* Ge2As2Te5 (space group P-3m1, No. 164), -1.5% [11-20] uniaxial strain: rVV10 (remark: without LO-TO splitting) highest Γ-point phonon frequency 178 1/cm
* LaAuOS (space group Cmme): PBEsol heat of formation -2.04 eV per atom